attack by H2O2, with retention of its O–O bond, that ruptures the Ti–O bond of a Ti(OH)3-OTi(OH)3 cluster representing TiO2 in aqueous medium, 1 M etchant, 3 more waters treated explicitly, bond from the metal to the incoming group forms first by ωB97M-V/SMD//B3LYP-D4 (remark: this method missed its lab check; the metal has fewer neighbors than in many solids, so may react far more easily than its film; the metal may hold too few waters; ωB97M-V's barriers on metals are below measured ones; forms with a further bridge, which can be much lower, were left out) => Δ‡G at 25 °C (greatest increase from the reactants or any preceding local minimum) 47.0 kJ mol⁻¹, log10 of the reaction rate per bond in 1/s from the Eyring equation at 25 °C with 1 M etchant 4.6
Al–Sb bond cleavage in AlCl2(H2O)-SbH2 (a cluster model of AlSb) by HBr in aqueous solution, 3 more waters included explicitly, 1 mol dm⁻³ etchant with its components already associated, proceeds directly with no adduct by ωB97M-V/C-PCM//B3LYP-D4 (remark: this method missed its lab check; the metal has fewer neighbors than in many solids, so may react far more easily than its film; the metal may hold too few waters; ωB97M-V's barriers on metals are below measured ones) => Δ‡G at 25 °C (greatest increase from the reactants or any preceding local minimum) 55.0 kJ mol⁻¹, log10 of the Eyring rate constant per bond (s⁻¹) at 25 °C and 1 M preassociated etchant 3.2
OH⁻ attack on a Ge(SiH3)2F-SiH3 cluster representing SiGe with Ge–Si bond rupture in aqueous medium, with 3 extra explicit water molecules and 1 M etchant, via an associative route by ωB97M-V/SMD//B3LYP-D4 (remark: this method missed its lab check; ωB97M-V's barriers for Ge and SiGe are far above those from measured etch rates) => Δ‡G at 25 °C (greatest increase from the reactants or any preceding local minimum) 105.7 kJ mol⁻¹, log10 of the reaction rate per bond in 1/s from the Eyring equation at 25 °C with 1 M etchant -5.7, log_10 of the per-bond second-order Eyring rate constant (M⁻¹ s⁻¹) at 25 °C in the dilute limit -2.6
Si–O bond scission in Si(OSiH3)(CH3)2-OSiH3, a molecular model of low-k organosilicate glass, via acidic hydrolysis with H3O⁺ in water, 1 M etchant, 3 more waters treated explicitly, associative channel, distinct from the lowest-lying path found by ωB97M-V/C-PCM//B3LYP-D4 (remark: this method missed its lab check; probably too high, as the hydronium must stay beside the bond) => Δ‡G at 25 °C (greatest increase from the reactants or any preceding local minimum) 94.4 kJ mol⁻¹
aqueous cleavage of the Ti-N bond of Ti(OOH)(OH)2-NHTi(OH)3 (a cluster model of titanium nitride in peroxide) by HO2⁻ (keeping its O-O bond), 1 M etchant, 3 more waters treated explicitly, bond from the metal to the incoming group forms first by ωB97M-V/SMD//B3LYP-D4 (remark: this method missed its lab check; the metal has fewer neighbors than in many solids, so may react far more easily than its film; the metal may hold too few waters; ωB97M-V's barriers on metals are below measured ones; forms with a further bridge, which can be much lower, were left out) => Δ‡G at 25 °C (greatest increase from the reactants or any preceding local minimum) 35.7 kJ mol⁻¹, log10 of the reaction rate per bond in 1/s from the Eyring equation at 25 °C with 1 M etchant 6.5
Y–O bond cleavage in Y(OH)F(H2O)-OY(OH)2(H2O) (a cluster model of Y2O3) by HF together with H3O⁺ in aqueous solution, 1 M pre-complexed etchant, +3 explicit H2O, new metal-ligand bond forms first by r²SCAN-D4/SMD//B3LYP-D4 (remark: this method missed its lab check; the metal has fewer neighbors than in many solids, so may react far more easily than its film; the metal may hold too few waters; ωB97M-V's barriers on metals are below measured ones; forms with a further bridge, which can be much lower, were left out) => Δ‡G at 25 °C (greatest increase from the reactants or any preceding local minimum) 37.7 kJ mol⁻¹, log10 of the Eyring rate constant per bond (s⁻¹) at 25 °C and 1 M preassociated etchant 6.2
Si(NH2)3-NH2 + H3O⁺ acid hydrolysis reaction in water (Si–N cleavage, silicon nitride cluster model), 1 M etchant, 2 more waters treated explicitly, associative channel, distinct from the lowest-lying path found by ωB97M-V/C-PCM//B3LYP-D4 (remark: this method missed its lab check; ωB97M-V's Si-N barriers are far below those from measured etch rates) => Δ‡G at 25 °C (greatest increase from the reactants or any preceding local minimum) 30.4 kJ mol⁻¹
rupture by HF in an aqueous medium of the silicon-silicon bond in the SiF3-Si(SiH3)2GeH3 cluster used to model SiGe, with 3 extra explicit water molecules and 1 M etchant, via an associative route by ωB97M-V/C-PCM//B3LYP-D4 (remark: this method missed its lab check; B3LYP-D4 and ωB97M-V disagree, so the saddle may be misplaced) => Δ‡G at 25 °C (greatest increase from the reactants or any preceding local minimum) 112.9 kJ mol⁻¹, log10 of the reaction rate per bond in 1/s from the Eyring equation at 25 °C with 1 M etchant -7.0
the aqueous cleavage of the Si-H bond of Si(SiH3)2(OH)-H (a cluster model of silicon) by NH2O⁻, 3 further explicit waters, etchant at 1 mol/L, associative path by DLPNO-CCSD(T)/CBS//B3LYP-D4 plus ωB97M-V/SMD solvation (remark: this method missed its lab check) => Δ‡G at 25 °C (greatest increase from the reactants or any preceding local minimum) 65.9 kJ mol⁻¹, log10 of the reaction rate per bond in 1/s from the Eyring equation at 25 °C with 1 M etchant 1.2
Si–O bond cleavage in the titanium silicate cluster model SiF3–OTi(OH)3 by F⁻ in aqueous solution, with 3 extra explicit water molecules and 1 M etchant, via an associative route by PBE0-D3(BJ)/SMD//B3LYP-D4 (remark: this method missed its lab check; the metal has fewer neighbors than in many solids, so may react far more easily than its film; the metal may hold too few waters; forms with a further bridge, which can be much lower, were left out) => Δ‡G at 25 °C (greatest increase from the reactants or any preceding local minimum) 65.9 kJ mol⁻¹, log10 of the reaction rate per bond in 1/s from the Eyring equation at 25 °C with 1 M etchant 1.3
the aqueous oxidation of the Si-H bond of SiH(OH)2-H by peracetic acid, 3 further explicit waters, etchant at 1 mol/L, multistep oxidation by ωB97M-V/SMD//B3LYP-D4 (remark: this method missed its lab check) => Δ‡G at 25 °C (greatest increase from the reactants or any preceding local minimum) 99.5 kJ mol⁻¹, log10 of the reaction rate per bond in 1/s from the Eyring equation at 25 °C with 1 M etchant -4.6, log_10 of the per-bond second-order Eyring rate constant (M⁻¹ s⁻¹) at 25 °C in the dilute limit -4.6
the aqueous oxidation of the Si-Sn bond of Si(OH)3-SnH3 (a cluster model of SiGeSn) by peracetic acid, 3 further explicit waters, etchant at 1 mol/L, an alternative to the lowest path found, one-step oxidation by r²SCAN-D4/SMD//B3LYP-D4 (remark: this method missed its lab check) => Δ‡G at 25 °C (greatest increase from the reactants or any preceding local minimum) 60.8 kJ mol⁻¹
cleavage of the Si–O bond in the cluster model Si(NH2)3–OSiH3 of silicon oxynitride by OH⁻ and N(CH3)4⁺ in water, associative route in 1 M pre-associated etchant with 3 extra explicit solvent waters by ωB97M-V/C-PCM//B3LYP-D4 (remark: this method missed its lab check) => Δ‡G at 25 °C (greatest increase from the reactants or any preceding local minimum) 58.0 kJ mol⁻¹, log10 of the Eyring rate constant per bond (s⁻¹) at 25 °C and 1 M preassociated etchant 2.6
H3O⁺-mediated Si–O bond hydrolysis in Si(OH)2F–OSi(OH)3 (SiO2 cluster model) in aqueous solution, 1 M etchant, no further explicit water, associative path by LC-ωPBE-D3(BJ)/SMD//B3LYP-D4 (remark: this method missed its lab check; with so few waters the barrier may be far off) => Δ‡G at 25 °C (greatest increase from the reactants or any preceding local minimum) 97.2 kJ mol⁻¹, log10 of the reaction rate per bond in 1/s from the Eyring equation at 25 °C with 1 M etchant -4.2
Si–C bond scission by water in the low-k SiOCH cluster model Si(OH)3–CH3 under aqueous conditions, 1 further explicit water, in pure water, direct path with no adduct by ωB97M-V/SMD//B3LYP-D4 (remark: this method missed its lab check) => Δ‡G at 25 °C (greatest increase from the reactants or any preceding local minimum) 206.4 kJ mol⁻¹, base-10 logarithm of the per-bond Eyring rate (s⁻¹) in neat water at 25 °C -23.4
HF2⁻ attack on an AlCl2(H2O)-NHAl(OH)2(H2O) cluster representing AlN with Al–N bond rupture in aqueous medium, 1 M etchant, 3 more waters treated explicitly, bond from the metal to the incoming group forms first by ωB97M-V/C-PCM//B3LYP-D4 (remark: this method missed its lab check; the metal has fewer neighbors than in many solids, so may react far more easily than its film; the metal may hold too few waters; ωB97M-V's barriers on metals are below measured ones; forms with a further bridge, which can be much lower, were left out) => Δ‡G at 25 °C (greatest increase from the reactants or any preceding local minimum) 36.0 kJ mol⁻¹, log10 of the reaction rate per bond in 1/s from the Eyring equation at 25 °C with 1 M etchant 6.5
H3PO4-induced Y–O bond scission in Y(OH)2(H2O)-OSi(OH)3 (a cluster representing yttrium silicate) in water, 3 addl. explicit H2O, 1 M etchant, alt. path (not lowest found), ligand association at the metal first by LC-ωPBE-D3(BJ)/SMD//B3LYP-D4 (remark: this method missed its lab check; the metal has fewer neighbors than in many solids, so may react far more easily than its film; the metal may hold too few waters; ωB97M-V's barriers on metals are below measured ones; forms with a further bridge, which can be much lower, were left out) => Δ‡G at 25 °C (greatest increase from the reactants or any preceding local minimum) 44.7 kJ mol⁻¹
the aqueous cleavage of the Si-C bond of SiH-CH2 at a corner of the cage Si4(CH2)6, whose other corners bear H (a cluster model of SiC) by acid hydrolysis with H3O⁺, 3 further explicit waters, etchant at 1 mol/L, dissociative path by ωB97M-V/C-PCM//B3LYP-D4 (remark: this method missed its lab check; probably too high, as the hydronium must stay beside the bond) => Δ‡G at 25 °C (greatest increase from the reactants or any preceding local minimum) 174.9 kJ mol⁻¹, log10 of the reaction rate per bond in 1/s from the Eyring equation at 25 °C with 1 M etchant -17.8
hydrolysis of the Si-Si bond in SiH2(SiH3)-SiH3 (a cluster model of silicon) in aqueous solution, alternative direct route with no adduct rather than the lowest route found, in neat water with 2 additional explicit waters by r²SCAN-D4/SMD//B3LYP-D4 (remark: this method missed its lab check; rough, as a constrained structure stands in for a saddle) => Δ‡G at 25 °C (greatest increase from the reactants or any preceding local minimum) 159.5 kJ mol⁻¹